Simulation summary

HSE06 gives a nitrogen–gallium divacancy (VN–VGa) in GaN (net spin 0 μB at charge 0 and 1 μB at charge -1) (remark: a lower electronic state was found; such energies were too low in their lab check) a vertical PL energy, conduction band electron captured by the defect at q = 0 of 0.34 eV and a vertical valence-band-to-defect transition energy, initial charge 0 of 2.88 eV.
HSE06 predicts that interstitial O in a stack of amorphous Al2O3 between Mo(110) electrodes with 6.2 more O per nm² (1.4 Å from the electrode's outer plane at interface 1, 8.9×10¹³ per cm²) (remark: one site in one model; the defect moves or rebonds away from this site; only its sign was checked against measurements) has a ΔΦB,n (> 0 when the effective work function increases) of 0.30 eV.
PBEsol predicts that wurtzite Al0.75Sc0.25N with Y on 16.7% of the cation sites ((0001) film at +2% biaxial strain, one quasi-random Al28Sc12Y8N48 cell, single domain) (remark: not checked against measurements) has a stiffness tensor element c11 of 243 GPa, a stiffness tensor element c12 of 135 GPa, a stiffness tensor element c13 of 124 GPa, a stiffness tensor element c33 of 144 GPa and a stiffness tensor element c44 of 101 GPa.
DD-r²SCAN gives an In-vacancy complex (VSi–InSi) in Si (net spin 1 μB at charge 0 and 2 μB at charge -1) (remark: it has rearranged away from the named sites; the spin is unsure; other motions may carry the capture; such barriers missed their lab check, and real ones can be far lower) a Marcus activation energy for hole capture by the defect in charge state -1 of 2.28 eV.
PBE0-D3(BJ)//ωB97X-D3(BJ) predicts that the gas-phase ion-pair formation e⁻ + SiF2(OiPr) → SiF2⁻ + OiPr⁺ (rearranged) + e⁻ (remark: not checked against measurements) has a thermodynamic threshold energy at 0 K of 8.13 eV.
PBEsol (partly with r²SCAN force constants) + T-matrix and Boltzmann transport predicts that Cr on B's site in cubic BAs (F-43m) (neutral, 3 unpaired electrons, 1e20 defects/cm³) (remark: the same calculation in r2SCAN missed its lab check; leaves out scattering by the defect's spin or reorientation; from a small supercell, whose images affect the defect strongly; rough, as an atom is too loosely held to be harmonic) has a ⟨τph-def⁻¹⟩ at 1.5 THz (IFC perturbation only) of 100 ns⁻¹, a ⟨τph-def⁻¹⟩ at 2 THz (IFC perturbation only) of 49 ns⁻¹, a ⟨τph-def⁻¹⟩ at 3 THz (IFC perturbation only) of 51 ns⁻¹, a ⟨τph-def⁻¹⟩ at 4 THz (IFC perturbation only) of 150 ns⁻¹, a ⟨τph-def⁻¹⟩ at 6 THz (IFC perturbation only) of 78 ns⁻¹ and a ⟨τph-def⁻¹⟩ at 8 THz (IFC perturbation only) of 66 ns⁻¹.
ωB97M-V//r²SCAN+rVV10 predicts that the reaction In* + PMe3(g) → In(PMe3)* at a top In atom (originally bonded to 3 O and 3 F) on fluorinated bixbyite In2O3(111), with 3.4 F per nm² (1.78 nm² cell) (remark: not checked against measurements; a state may be metastable) has a reaction energy of the ligand's uptake of -1.33 eV.
PBE0-D3(BJ) on r²SCAN+rVV10 geometries gives one He atom in SiOCN glass (H atomic fraction 11%, model stoichiometry Si40O40N18C10H14) (at one cell's bottleneck, in a ring of 11 Si, 2 C, 2 N and 7 O atoms, centred 2.25 Å from the nearest atom of the undisturbed glass, closest contact He to H 2.28 Å) (remark: not checked against measurements; the glass is a bond-switching model) an ETS − E_gas for permeation (TS: highest point of the easiest path through the glass, gas: free-gas reference state) of 0.00 eV and a diffusion activation energy ED (maximum along the most favourable pathway through the glass, measured from the most stable site) of 0.05 eV.
ωB97X-D3(BJ) predicts that gaseous MoCp(allyl)(CO)⁺ (doublet, cation of: (allyl)(carbonyl)(cyclopentadienyl)molybdenum) has a ZPE correction of 4.509 eV.
HSE06 gives WAlB MAB phase (r2SCAN structure, axes c < a < b) a product of bulk resistivity and electron mean free path for current along a, with constant mean free path of 14.6 ×10⁻¹⁶ Ω m², a (ρ₀λ)_b, constant mean free path of 65.8 ×10⁻¹⁶ Ω m², a resistivity–mean free path product for transport along c, constant-λ approximation of 25.0 ×10⁻¹⁶ Ω m² and a resistivity scaling figure of merit ρλ (constant-λ approximation, from orientation-averaged σ) of 24.3 ×10⁻¹⁶ Ω m².
HSE06 (partly with r²SCAN force constants) + T-matrix and Boltzmann transport predicts that Nb incorporated on the Si sublattice (NbSi) in β-Si3N4 (charge +1, no free-carrier scattering, averaged over directions) (remark: the same calculation in r2SCAN missed its lab check on dopants that give free carriers; the defect's scattering is probably a little low; may not be converged in the phonon mesh; this method makes the pure crystal's conductivity far too high; a defect's relative effect may be much too large) has a critical defect concentration for a 10% drop in κL at 300 K of 3e+18 cm^-3 and a critical defect concentration for a 50% drop in κL at 300 K of 4.7e+19 cm^-3.
ωB97M-V/SMD//B3LYP-D4 gives the second transition state in the aqueous oxidation of the Si-C bond of Si(OSiH3)3-CH3 (a cluster model of a low-k organosilicate) by peracetic acid (3 further explicit waters, etchant at 1 mol/L, multistep oxidation; at this point: C-O forms, Si-C breaks, O-O breaks and H transfer) (remark: probably too high, as this functional overestimates saddles with a long O-O bond) a Wiberg bond order (WBO) of the silicon–carbon bond to the leaving group of 0.51, an IAO charge on the central Si atom of 1.79 e and an intrinsic atomic orbital (IAO) charge of the departing carbon of -0.78 e.
r2SCAN gives the TaN (11-20) surface (#187) (WC-type structure, 16.1 Å slab, with a stepped cut in a cell of 2.88 × 10.17 Å, on one of the slab's two faces, for the Ta atom 1.48 Å below the outermost atom) (remark: r2SCAN probably overstates the clean faces' magnetism) a Bader charge of 1.20 e and a minimum Ta-N distance of 2.134 angstrom.
harmonic transition-state theory on rev-vdW-DF2 gives the reaction CH3CH2CH* → CH3CH2C* + H* on Ni/Si-terminated NiSi(010) (axes b < a < c) (remark: this method missed its lab check on barriers) a log10 kf(200 °C) in s⁻¹ of 5.3, a log10 kf(300 °C) in s⁻¹ of 6.7, a log10 kf(400 °C) in s⁻¹ of 7.6 and a common logarithm of the rate constant of the back reaction in s⁻¹ per site, at 300 °C and unit coverages of 7.9.
rev-vdW-DF2 gives a single Ti adatom on bare AlN(10-10) (remark: the same calculation in r2SCAN+rVV10 missed its lab check on metal adatoms; the adatom is metastable, as it's lower once it enters or rearranges the surface) an adatom adsorption energy E_ads (gas-phase atom as zero, negative if bound) of -4.045 eV.
r²SCAN+rVV10 gives a top Ga atom (originally bonded to 5 F) carrying 1 NMe2 (the surface has 1 F fewer) on fivefold-coordinated site on GaF3(01-12) (2.01 nm² cell) (remark: a state may be metastable; a structure isn't fully relaxed; its electronic state is in doubt) a Bader charge q of the gallium atom of 2.09 e, a combined Bader charge of the ligands of -0.37 e, an outward displacement of the Ga atom of 0.53 angstrom, a minimum Ga-surface bond length of 1.90 angstrom and a Nb(Ga–surface), remaining of 5.
r2SCAN gives S incorporated on the C sublattice (SC) in 4H-SiC (4H polytype, charge 0, on the C site with 4 Si at 1.88 to 1.90 Å, atom: S with 4 Si at 2.16 to 2.49 Å, part of the defect) a net Bader charge on S in the ground state of -1.54 e.
r2SCAN gives an In atom (neighbours O at 2.12, 2.15, 2.17, 2.17 and 2.31 Å; nearest metal Zn at 3.09 Å; 4.99 Å from the defect) at an O vacancy (charge +1; the missing O was bonded to 2 In and 1 Ga; nearest metals Ga at 1.9 Å, In at 2.1 Å, In at 3.0 Å, Ga at 3.7 Å and Ga at 3.7 Å) in amorphous InGaZnO4 (remark: a learned potential made the glass; it may ionize in a larger cell; this form is never the stable one in HSE06) an atomic s spin population ρs in the PAW sphere of 0.007 electrons, a p-orbital spin population in the atom's PAW sphere of 0.001 electrons and a d contribution to the atomic spin moment inside the PAW sphere of 0.001 electrons.
ωB97M-V//ωB97X-D3(BJ) predicts that the gas-phase dissociation SnH2(NH2)2⁺ → SnH(NH2)2⁺ + H (remark: not checked against measurements) has a dissociation energy at 0 K of 1.14 eV.
rev-vdW-DF2 predicts that NO on Ru(0001) (1.02 nm² cell) has a φ (coverage 9.8 nm⁻²) of 6.33 eV, a layer-averaged Bader charge of the adsorbates at a surface density of 9.8 nm⁻² of -0.44 e, a φ (coverage 11.8 nm⁻²) of 6.41 eV, a layer-averaged Bader charge of the adsorbates at a surface density of 11.8 nm⁻² of -0.42 e, a φ (coverage 13.8 nm⁻²) of 6.96 eV and a layer-averaged Bader charge of the adsorbates at a surface density of 13.8 nm⁻² of -0.45 e.
LAK on r²SCAN geometries gives an O atom (bonded to 1 In and 2 Ga at 1.96 to 2.22 Å) in amorphous 4:2:3 indium-gallium-zinc oxide (defect-free, quenched sample 1) (remark: such values missed their lab check; a learned potential made the glass; the sign means little, as η is near 1) a ¹⁷O NMR quadrupolar coupling parameter C_Q of 3.23 MHz.
ωB97M(2)//PBE0-D3(BJ) gives the gas-phase reaction BMe2I → BMeI + Me (remark: not checked against measurements) a bond dissociation energy at 298 K (as an enthalpy) of 440.4 kJ mol⁻¹.
rev-vdW-DF2 predicts that the H-WSTe/MoSe2 van der Waals bilayer (AbA CaC, upper layer ordered Te-W-S from the interface) (sites lettered from the bottom, anions in capitals, strained to a common lattice) (remark: not checked against measurements) has a potential step (top vacuum minus bottom vacuum) of -1193.0 mV, an interlayer shear mode (SM) frequency for rigid layers of 17.2 1/cm and a rigid-layer breathing mode frequency of 27.4 1/cm.
transition-state theory on optB88-vdW//r²SCAN+rVV10 gives benzaldehyde adsorbed on amorphous Al2O3 with 7.2 OH/nm² (1.11 nm² cell) (remark: not checked against measurements; one patch of a glass that a learned potential made; the slab has a lower form) a molecular desorption activation energy from the local Arrhenius slope at 250 °C of 1.18 eV, a log10 of the molecular desorption rate constant in s⁻¹ at 150 °C of 3.8, a log10 of the molecular desorption rate constant in s⁻¹ at 250 °C of 6.5, a log10 of the molecular desorption rate constant in s⁻¹ at 350 °C of 8.3 and a log10 of the molecular desorption rate constant in s⁻¹ at 450 °C of 9.6.
LDA gives Zr-doped monoclinic HfO2 (space group P21/c), 25% of cation sites, with the dopants filling adjacent cation planes one after another normal to the b axis of the polar phase (stress-free, Hf24Zr8O64 cell) a shortest axis of the pseudocubic unit cell of 5.057 angstrom, an intermediate pseudocubic lattice constant of 5.152 angstrom and a longest pseudocubic axis of 5.220 angstrom.
LDA gives Ti-substituted Pca2₁ ZrO2, 25% of cation sites (stress-free, one quasi-random Zr24Ti8O64 cell, single domain, axis 1 the long one and 3 along the polarization as counted from fluorite) (remark: not checked against measurements; functionals disagree widely) an e33 piezoelectric coefficient of -2.20 C/m².
harmonic transition-state theory on r²SCAN+rVV10//rev-vdW-DF2 gives the reaction N(CH3)2* → CH3NCH2* + H* on Si-terminated tetragonal MoSi2(112) precovered with 1.6 N(CH3)2 per nm² (1.24 nm² cell) (remark: the same calculation in rev-vdW-DF2 missed its lab check on clean surfaces' barriers) a log10 kf(200 °C) in s⁻¹ of 0.8, a log10 kf(300 °C) in s⁻¹ of 2.9, a log10 kf(400 °C) in s⁻¹ of 4.3 and a common logarithm of the rate constant of the back reaction in s⁻¹ per site, at 300 °C and unit coverages of 5.7.
ωB97M-V//ωB97X-D3(BJ) predicts that the gas-phase electron-impact dissociative ionization e + LaCl3(C2H4) → LaCl2(C2H4)⁺ + Cl + 2e (remark: not checked against measurements) has a thermodynamic threshold energy at 0 K of 10.92 eV.
ωB97M-V//ωB97X-D3(BJ) predicts that gaseous ZrO(OH)⁻ (anion of: hydroxooxozirconium) has a spin multiplicity of the lowest electronic state of 1.
r2SCAN predicts that an O atom (neighbours Ga at 1.86 Å (which has 4 O), Zn at 2.11 Å (4 O), Zn at 2.30 Å (5 O), In at 2.39 Å (6 O); 2.46 Å from the defect) at interstitial H (charge 0; as H on metal; nearest metals Zn at 1.7 Å, Ga at 2.0 Å, In at 2.9 Å, In at 3.0 Å and Ga at 3.2 Å) in amorphous In-Ga-Zn oxide (In:Ga:Zn = 2:1:2) (remark: a learned potential made the glass; the structure isn't a minimum in HSE06; this form is never the stable one in HSE06) has an atomic s spin population ρs in the PAW sphere of 0.005 electrons and a p-orbital spin population in the atom's PAW sphere of 0.140 electrons.
r²SCAN-D4//PBE0-D3(BJ) gives the gas-phase reaction CH2F2 → CH2F + F a bond dissociation energy at 298 K (as an enthalpy) of 481.0 kJ mol⁻¹.
transition-state theory on r²SCAN+rVV10 (no better than guessing on published processes) gives the initial uptake of tricarbonyl(2,3-dimethylbutadiene)ruthenium with no inhibitor on pristine Mo(110) against a methylated amorphous SiO2 model of SiOCH bearing 2.8 Si-CH3 and 1.4 OH groups per nm² (precursor at 10 Pa) (remark: this method missed its lab check on sticking probabilities; first steps on ideal surfaces, not a film's selectivity; one patch of a glass that a learned potential made; the limits are for a further step that takes 1 s or no time; the slab may have a lower form; this approach missed its lab check on selectivity; uptake on Mo(110) may be too high; uptake on SiOCH may be too low) a lower limit of the common logarithm of the Mo(110)-to-SiOCH uptake-rate ratio at 250 °C of 12.0, a lower limit of the common logarithm of the Mo(110)-to-SiOCH uptake-rate ratio at 350 °C of 11.1, an upper limit of log10(R_Mo(110)/R_SiOCH) for uptake at 250 °C of 13.6 and an upper limit of log10(R_Mo(110)/R_SiOCH) for uptake at 350 °C of 13.7.